DFT results

DFT (PBE) run on Hf3Ti2N5 [C2/m], P atom occupying a N lattice site (P_N) (site 1 of 3), 1 in 15 finished: electronic density of states near the Fermi level (within about 0.4 eV) = 0.393 states/eV per atom
DFT (PBEsol) run on Ti3TaSi8 [Cm], Hf atom occupying a Ti lattice site (Hf_Ti) (site 1 of 2), 1 in 6 finished: electronic density of states near the Fermi level (within about 0.4 eV) = 0.338 states/eV per atom
r2SCAN+D3(BJ)-ATM+SOC run on Sn2Si4C5Ge [Cm], neutral native C interstitial (C_i), 36-atom cell finished: electronic density of states near the Fermi level (within about 0.4 eV) = 0.103 states/eV per atom
DFT (PBEsol) run on In4Al2N5P [Cm] finished: electronic density of states near the Fermi level (within about 0.4 eV) = 0.063 states/eV per atom
DFT (PBEsol) run on IrCoSi4 [R-3m], neutral antisite Si on the Co sublattice (Si_Co), 24-atom cell finished: electronic density of states near the Fermi level (within about 0.4 eV) = 0.294 states/eV per atom
DFT (r2SCAN) run on B1 InN, neutral vacant In site (Va_In), 32-atom cell (remark: doubtful) finished: electronic density of states near the Fermi level (within about 0.4 eV) = 0.383 states/eV per atom
PBE+D3(BJ) run on TaW2HfSe8 [P-6m2] finished: electronic density of states near the Fermi level (within about 0.4 eV) = 0.307 states/eV per atom
DFT (r2SCAN) run on Ta2VCo6Ni3 [R3m] (remark: doubtful) finished: electronic density of states near the Fermi level (within about 0.4 eV) = 0.539 states/eV per atom, spin polarization around the Fermi energy = -47.23 %, largest local spin magnetic moment μ_spin = 1.118 μB, E_mix (ref. VCo2Ni and TaCo2Ni, both R-3m) = 13.60 meV/atom
DFT (PBEsol) run on TaWMoN3 [R3], under +0.75% of biaxial strain in the (0001) plane finished: electronic density of states near the Fermi level (within about 0.4 eV) = 0.496 states/eV per atom
DFT (PBE) run on Sr2CoH6 [Fm-3m] finished: electronic density of states near the Fermi level (within about 0.4 eV) = 0.195 states/eV per atom
DFT (PBEsol) run on TaC [F-43m], B substituting for C, 1 in 16 finished: electronic density of states near the Fermi level (within about 0.4 eV) = 0.378 states/eV per atom
GFN1-xTB (tight binding) run on Ge7C [P-43m], N atom occupying a C lattice site (N_C), 1 in 4 finished: electronic density of states near the Fermi level (within about 0.4 eV) = 0.175 states/eV per atom